Computed values

trigonal Cs1 Mo2 O8 V1 (space group No. 147), Nb_Mo, 1/6 substitution
functional: r2SCAN meta-GGA
remark: doubtful: the cells may differ in a second way, such as a distortion that only some of them made, so their differences needn't come from the stated change
calculated largest spacing between adjacent energy levels near the Fermi level: 1.870 eV
calculated E_gap (HOMO-LUMO): 0.197 eV